First-principles data

Within mBEEF, Cd substituting for Sc in Sc2InAlN4 (Cmmm) (1 in 8) (remark: doubtful: it includes the strain energy of another functional's geometry) is found to have a substitution energy of 6.87 eV.